At the r2SCAN with HSE06 band edges level, crystalline IrTa/Al2O3, with 7 O/nm² at the interface (remark: a learned potential made the glass; doubtful) shows a p-type barrier height of 3.517 eV.
According to r2SCAN with HSE06 band edges, AlIn/ZrO2 (remark: a learned potential made the glass; doubtful) has a p-type barrier height of 4.238 eV.
At the r2SCAN with HSE06 band edges level, crystalline Ti3Mo/HfO2, with 7 O/nm² at the interface (remark: a learned potential made the glass; doubtful) shows a p-type barrier height of 4.262 eV.
At the r2SCAN with hybrid band edges level, amorphous Nd0.9Sc0.1O1.5 on GaN (remark: a learned potential made the glass; 4f levels left out) shows a valence band lineup (GaN measured from Nd0.9Sc0.1O1.5) of 0.331 eV.
At the r2SCAN with HSE06 band edges level, crystalline Nb3MoN4/ZrO2, with 2 O/nm² at the interface (remark: a learned potential made the glass; doubtful) shows a p-type barrier height of 3.646 eV.
At the r2SCAN with hybrid band edges level, amorphous La0.7Nb0.3O1.8 on GaN (remark: a learned potential made the glass) shows a valence band lineup (GaN measured from La0.7Nb0.3O1.8) of 0.629 eV.
According to r2SCAN+rVV10 with HSE06 band edges, monolayer BiOBr on Co(10-10) (remark: this method failed a lab check: a barrier's change between two contacts, against spectra) has a p-type barrier height of 3.677 eV.
At the r2SCAN with HSE06 band edges level, crystalline Ti3MoN4/HfO2 (remark: a learned potential made the glass; doubtful) shows a p-type barrier height of 4.153 eV.
At the r2SCAN with HSE06 band edges level, crystalline Ti3Mg/HfO2, with 2 O/nm² at the interface (remark: a learned potential made the glass; doubtful) shows a p-type barrier height of 4.555 eV.
At the r2SCAN with HSE06 band edges level, crystalline Hf3WC4/HfSiO4, with 7 O/nm² at the interface (remark: a learned potential made the glass; doubtful) shows a p-type barrier height of 4.352 eV.
According to r2SCAN with HSE06 band edges, LuW/SiO2 (remark: a learned potential made the glass; doubtful) has a p-type barrier height of 5.897 eV.
At the r2SCAN with HSE06 band edges level, ZrSi3/ZrO2 (remark: a learned potential made the glass; doubtful) shows a p-type barrier height of 4.011 eV.
At the r2SCAN with HSE06 band edges level, crystalline AuTa/ZrO2, with 7 O/nm² at the interface (remark: a learned potential made the glass; doubtful) shows a p-type barrier height of 3.498 eV.
According to r2SCAN with HSE06 band edges, Ca/ZrO2 (remark: a learned potential made the glass; doubtful) has a p-type barrier height of 4.36 eV.
According to r2SCAN with hybrid band edges, amorphous Lu0.6Zr0.4O1.7 on GaN (remark: a learned potential made the glass) has a valence band lineup (GaN measured from Lu0.6Zr0.4O1.7) of 1.175 eV.
At the r2SCAN+rVV10 with HSE06 band edges level, Im-3m Nb(100) on Fm-3m PbS(100) (remark: this method failed a lab check: a barrier's change between two metals on one substrate) shows a p-type barrier height of 0.36 eV.